{"compound": "NaAgSn2Te3", "space_group": "R3m", "method": "r²SCAN+rVV10", "frequency of the lowest Γ-point optical mode [cm-1]": 27, "highest zone-centre phonon wavenumber with the longitudinal-optical (LO) correction [cm-1]": 223}
{"compound": "AsLiSe2", "space_group": "Cc, #9", "method": "r²SCAN+rVV10", "frequency of the lowest Γ-point optical mode [cm-1]": 67, "highest zone-centre phonon wavenumber with the longitudinal-optical (LO) correction [cm-1]": 301}
{"compound": "stibnite Sb2S3", "space_group": "Pnma", "method": "r²SCAN+rVV10", "frequency of the lowest Γ-point optical mode [cm-1]": 24, "highest zone-centre phonon wavenumber with the longitudinal-optical (LO) correction [cm-1]": 345, "mean polar phonon frequency [cm-1]": 63}
{"compound": "CaGeP2S6", "space_group": "P21", "method": "r²SCAN+rVV10", "frequency of the lowest Γ-point optical mode [cm-1]": 57, "highest zone-centre phonon wavenumber with the longitudinal-optical (LO) correction [cm-1]": 643, "smallest principal static dielectric constant": 12.72}
{"compound": "Be2K2S4Te", "space_group": "C2/m, #12", "method": "r²SCAN+rVV10", "frequency of the lowest Γ-point optical mode [cm-1]": 85, "highest zone-centre phonon wavenumber with the longitudinal-optical (LO) correction [cm-1]": 609}
{"compound": "scandium carbodiimide (Sc2(CN2)3)", "space_group": "C2/m, #12", "method": "r²SCAN+rVV10", "frequency of the lowest Γ-point optical mode [cm-1]": 141, "highest zone-centre phonon wavenumber with the longitudinal-optical (LO) correction [cm-1]": 2271}
{"compound": "monoclinic gallium(II) telluride", "method": "r²SCAN+rVV10", "frequency of the lowest Γ-point optical mode [cm-1]": 41, "highest zone-centre phonon wavenumber with the longitudinal-optical (LO) correction [cm-1]": 285}
{"compound": "K2AuAs", "space_group": "Cmcm", "method": "r²SCAN+rVV10", "frequency of the lowest Γ-point optical mode [cm-1]": 46, "highest zone-centre phonon wavenumber with the longitudinal-optical (LO) correction [cm-1]": 231}
{"compound": "rubidium tetrabromopalladate(II) (Rb2PdBr4)", "space_group": "P4/mmm, #123", "method": "r²SCAN+rVV10", "frequency of the lowest Γ-point optical mode [cm-1]": 60, "highest zone-centre phonon wavenumber with the longitudinal-optical (LO) correction [cm-1]": 250}
{"compound": "LiPSn", "space_group": "P63mc, #186", "method": "r²SCAN+rVV10", "frequency of the lowest Γ-point optical mode [cm-1]": 33, "highest zone-centre phonon wavenumber with the longitudinal-optical (LO) correction [cm-1]": 326}
{"compound": "Pb5Bi2O4F8", "space_group": "Imm2", "method": "r²SCAN+rVV10", "frequency of the lowest Γ-point optical mode [cm-1]": 23, "highest zone-centre phonon wavenumber with the longitudinal-optical (LO) correction [cm-1]": 500, "smallest principal static dielectric constant": 19.13}
{"compound": "CsMgSb", "space_group": "P63/mmc, #194", "method": "r²SCAN+rVV10", "frequency of the lowest Γ-point optical mode [cm-1]": 42, "highest zone-centre phonon wavenumber with the longitudinal-optical (LO) correction [cm-1]": 294}
{"compound": "GaGeSr", "space_group": "P-6m2, #187", "method": "r2SCAN meta-GGA", "frequency of the lowest Γ-point optical mode [cm-1]": -56, "highest Γ-point phonon frequency without LO–TO splitting [cm-1]": 261}
{"compound": "As2Te2IBr", "space_group": "P3m1", "method": "r²SCAN+rVV10", "frequency of the lowest Γ-point optical mode [cm-1]": 21, "highest zone-centre phonon wavenumber with the longitudinal-optical (LO) correction [cm-1]": 233, "mean polar phonon frequency [cm-1]": 72}
{"compound": "BiIPo", "space_group": "P3m1, #156", "method": "r²SCAN+rVV10", "frequency of the lowest Γ-point optical mode [cm-1]": 57, "highest zone-centre phonon wavenumber with the longitudinal-optical (LO) correction [cm-1]": 139, "mean polar phonon frequency [cm-1]": 61}
{"compound": "Lu2S3", "space_group": "Pnma", "method": "r²SCAN+rVV10", "frequency of the lowest Γ-point optical mode [cm-1]": 47, "highest zone-centre phonon wavenumber with the longitudinal-optical (LO) correction [cm-1]": 358}